When a Sc substitutional on Al next to a Be substitutional on Al in wurtzite AlN (space group P63mc, no. 186) (charge 0, spin 1/2, about C1 symmetry, nucleus: N with 3 Al at 1.88 to 1.89 Å, with the most spin) is calculated with r2SCAN on HSE06 geometries, the ¹⁴N NQCC is 5.39 MHz and the N↑ − N↓ in the atom's Voronoi cell is 0.733 electrons.
When a K substitutional on Ga in alpha-GaN (charge -1, spin 1/2, about Cs symmetry, nucleus: N with 3 Ga at 1.94 to 1.96 Å and 1 K at 2.33 Å, with the most spin) is calculated with r2SCAN on HSE06 geometries, the ¹⁴N NQCC is 3.35 MHz and the N↑ − N↓ in the atom's Voronoi cell is 0.773 electrons.
We ran HSE06 hybrid DFT on an O substitutional on N next to a Mg substitutional on B in hexagonal BN (at the measured lattice, charge -1, spin 1/2, about Cs symmetry, nucleus: N with 3 B at 1.44 to 1.51 Å and 1 Mg at 2.29 Å, 1.51 Å from the atom with the most spin) (remark: the sign means little, as η is near 1) and found that its ¹⁴N NQCC is -0.56 MHz and its asymmetry of the EFG tensor is 0.97.
We ran DD-PBE0 on HSE06 geometries on a Bi substitutional on Si in orthorhombic Si2N2O (space group Cmc21, no. 36) (charge -2, spin 1/2, about C1 symmetry, nucleus: N with 2 Si at 1.64 Å, 2.65 Å from the atom with the most spin) (remark: this charge is never the stable one; the sign means little, as η is near 1) and found that its ¹⁴N NQCC is -1.11 MHz.
When Mg on Si's site next to Ti on Si's site in beta-Si3N4 (space group P63/m) (charge -1, spin 1/2, about C1 symmetry, nucleus: N with 3 Si at 1.73 to 1.77 Å, 2.85 Å from the atom with the most spin) is calculated with r2SCAN on HSE06 geometries, the ¹⁴N NQCC is -1.43 MHz and the N↑ − N↓ in the atom's Voronoi cell is 0.091 electrons.
When the N interstitial in zincite (ZnO) (charge 0, spin 1/2, about Cs symmetry, nucleus: N with 1 O at 1.36 Å and 2 Zn at 1.93 to 1.94 Å, part of the defect and with the most spin) is calculated with r2SCAN on HSE06 geometries, the ¹⁴N NQCC is -5.74 MHz and the N↑ − N↓ in the atom's Voronoi cell is 0.730 electrons.
When a N substitutional on O next to a C substitutional on O in orthorhombic hafnium oxide HfO2 (space group Pca21, no. 29) (charge 0, spin 1/2, on the O site with 4 Hf at a mean 2.18 Å and the O site with 4 Hf at a mean 2.18 Å, about C1 symmetry, nucleus: N with 1 C at 1.45 Å and 4 Hf at 2.13 to 2.53 Å, part of the defect, 1.45 Å from the atom with the most spin) is calculated with r2SCAN on HSE06 geometries (remark: the electron may be partly the host's own; the sign means little, as η is near 1), the ¹⁴N NQCC is -2.74 MHz.
We ran DD-PBE0 on HSE06 geometries on Ge on La's site next to N on O's site in hexagonal La2O3 (space group P-3m1) (charge +1, spin 1/2, on the O site with 4 La at a mean 2.39 Å, about C1 symmetry, nucleus: N with 1 Ge at 1.83 Å and 4 La at 2.61 to 3.26 Å, part of the defect and with the most spin) (remark: this charge is never the stable one; the sign means little, as η is near 1) and found that its ¹⁴N NQCC is 4.69 MHz.
When an Y substitutional on Ti next to a N substitutional on O in anatase (TiO2) (charge +1, spin 1/2, about Cs symmetry, nucleus: N with 1 O at 1.34 Å, 2 Ti at 1.98 to 2.13 Å and 1 Y at 2.42 Å, part of the defect and with the most spin) is calculated with DD-PBE0 on HSE06 geometries (remark: the sign means little, as η is near 1), the ¹⁴N NQCC is -4.49 MHz.
When a Sn substitutional on Ga next to a N substitutional on As in zinc-blende GaAs (space group F-43m, no. 216) (charge 0, spin 1/2, about C3v symmetry, nucleus: N with 3 Ga at 2.03 Å and 1 Sn at 2.37 Å, part of the defect and with the most spin) is calculated with r2SCAN on HSE06 geometries (remark: a mean over unlike nuclei or directions), the ¹⁴N NQCC is -0.41 MHz and the N↑ − N↓ in the atom's Voronoi cell is 0.201 electrons.